Within PBEsol+DMFT, PtNiCu$_{2}$ (I-4m2, #119) is found to have a largest lasting moment of a d shell in the paramagnet of 0.373 μB and a largest instantaneous moment of a d shell of 1.025 μB.
RuIrCuAl(110) (P4mm, #99) (10.1 Å thick) was studied in PBEsol+DMFT, where its largest lasting moment of a d shell in the paramagnet equals 0.219 μB, its largest instantaneous moment of a d shell equals 1.537 μB and its mass enhancement of the quasiparticles equals 1.108.
Within PBEsol+DMFT, Ni$_{6}$CoCu$_{2}$In$_{6}$ (R-3, #148) is found to have a largest lasting moment of a d shell in the paramagnet of 1.722 μB and a largest instantaneous moment of a d shell of 1.902 μB.
Within PBEsol+DMFT, Hf3VS8 (P2/m) is found to have a largest lasting moment of a d shell in the paramagnet of 1.041 μB and a largest instantaneous moment of a d shell of 1.907 μB.
ZrNb$_{2}$MoS$_{8}$ (Pmm2, #25) was studied in PBEsol+DMFT, where its largest lasting moment of a d shell in the paramagnet equals 0.341 μB, its largest instantaneous moment of a d shell equals 1.761 μB and its mass enhancement of the quasiparticles equals 1.168.
A neutral hafnium vacancy defect (VHf) in HfFe$_{4}$Pd (F-43m, #216) (24-atom supercell) was studied in PBEsol+DMFT, where its largest lasting moment of a d shell in the paramagnet equals 1.852 μB and its largest instantaneous moment of a d shell equals 2.396 μB.
Within PBEsol+DMFT, L12 TaRh$_{3}$ (Pm-3m, #221) is found to have a largest lasting moment of a d shell in the paramagnet of 0.037 μB and a largest instantaneous moment of a d shell of 1.262 μB.
YTi2Ru3 (P4/mmm) was studied in PBEsol+DMFT, where its largest lasting moment of a d shell in the paramagnet equals 0.034 μB, its largest instantaneous moment of a d shell equals 1.546 μB and its mass enhancement of the quasiparticles equals 1.104.
Within PBEsol+DMFT, a rhodium atom occupying an iridium lattice site (RhIr) in CrIr$_{3}$ (Pm-3m, #221) (1 out of 24) is found to have a largest lasting moment of a d shell in the paramagnet of 1.226 μB and a largest instantaneous moment of a d shell of 2.352 μB.
Within PBEsol+DMFT, a neutral Cr-on-Nb antisite in NbWCrN3 (Cm) (24-atom cell) is found to have a largest lasting moment of a d shell in the paramagnet of 3.436 μB and a largest instantaneous moment of a d shell of 3.627 μB.
Y$_{4}$NiPd$_{2}$PtAs$_{4}$ (Pm, #6) was studied in PBEsol+DMFT, where its largest lasting moment of a d shell in the paramagnet equals 0.027 μB, its largest instantaneous moment of a d shell equals 0.961 μB and its mass enhancement of the quasiparticles equals 1.029.
Within PBEsol+DMFT, MoGe$_{2}$ (P6$_{2}$22, #180) is found to have a largest lasting moment of a d shell in the paramagnet of 0.035 μB, a largest instantaneous moment of a d shell of 1.727 μB and a mass enhancement of the quasiparticles of 1.075.
Within PBEsol+DMFT, Ba$_{3}$Ti$_{2}$O$_{6}$(101) (I4/mmm, #139) (7.8 Å thick) is found to have a largest lasting moment of a d shell in the paramagnet of 0.895 μB and a largest instantaneous moment of a d shell of 1.381 μB.
An aluminum atom occupying a nickel lattice site (AlNi) (site 1 of 6) in Mn$_{4}$FeNi$_{15}$ (P4/mmm, #123) (with 6.67% aluminum) was studied in PBEsol+DMFT, where its largest lasting moment of a d shell in the paramagnet equals 3.393 μB and its largest instantaneous moment of a d shell equals 3.579 μB.
Within PBEsol+DMFT, CoPd (R-3m) is found to have a largest lasting moment of a d shell in the paramagnet of 1.320 μB, a largest instantaneous moment of a d shell of 1.829 μB and a mass enhancement of the quasiparticles of 2.880.
VFe4Au (F-43m) was studied in PBEsol+DMFT, where its largest lasting moment of a d shell in the paramagnet equals 1.218 μB and its largest instantaneous moment of a d shell equals 2.100 μB.
Within PBEsol+DMFT, a platinum atom occupying an iron lattice site (PtFe) in CuAl2-type FeGe$_{2}$ (1 out of 8) is found to have a largest lasting moment of a d shell in the paramagnet of 1.457 μB and a largest instantaneous moment of a d shell of 2.098 μB.
Within PBEsol+DMFT, Mn$_{4}$CuS$_{8}$(001) (F-43m, #216) (4.6 Å thick) (remark: not the ground state) is found to have a largest lasting moment of a d shell in the paramagnet of 3.220 μB and a largest instantaneous moment of a d shell of 3.461 μB.
full-Heusler MnCo$_{2}$Sn was studied in PBEsol+DMFT, where its largest lasting moment of a d shell in the paramagnet equals 3.563 μB and its largest instantaneous moment of a d shell equals 3.711 μB.
Within PBEsol+DMFT, a germanium atom occupying a silicon lattice site (GeSi) in La$_{3}$FeAl$_{3}$Si$_{2}$ (P31m, #157) (1 out of 6) is found to have a largest lasting moment of a d shell in the paramagnet of 0.876 μB and a largest instantaneous moment of a d shell of 1.980 μB.
A germanium atom occupying an indium lattice site (GeIn) in Ni$_{6}$In$_{2}$N (Fm-3m, #225) (1 out of 8) was studied in PBEsol+DMFT, where its largest lasting moment of a d shell in the paramagnet equals 0.071 μB and its largest instantaneous moment of a d shell equals 1.028 μB.
Within PBEsol+DMFT, Ca substituting for Sr in SrRuIr2Ga4 (R-3m) (1 in 4) is found to have a largest lasting moment of a d shell in the paramagnet of 0.074 μB and a largest instantaneous moment of a d shell of 1.427 μB.
Within PBEsol+DMFT, HfFe$_{6}$Ge$_{4}$Si$_{2}$ (P6/mmm, #191) is found to have a largest lasting moment of a d shell in the paramagnet of 0.872 μB and a largest instantaneous moment of a d shell of 1.867 μB.
Within PBEsol+DMFT, a neutral manganese vacancy defect (VMn) (next to 12 Mn) in Mn$_{7}$Fe (Fm-3m, #225) (32-atom supercell) is found to have a largest lasting moment of a d shell in the paramagnet of 0.667 μB and a largest instantaneous moment of a d shell of 2.145 μB.